bare CoSi2(111), ending in a Si-Co-Si trilayer, surface Si atom (bonded to 3 Co and 2 Si, and to C and W of the adsorbate; 0.1 Å below the adsorbate-free surface's top heavy atom) beside intact adsorbed W(CO)6, coverage 0.91 per nm² by r2SCAN+rVV10 (remark: partly dissociated, with a bond stretched by over 18%; at best metastable, as a reacted form is lower) => shortest bond length Si-Co 2.22 Å, longest bond length Si-Co 2.26 Å, shortest bond length Si-Si 2.52 Å, longest bond length Si-Si 2.62 Å, bond length Si-C (to the adsorbate) 2.17 Å, bond length Si-W (to the adsorbate) 2.60 Å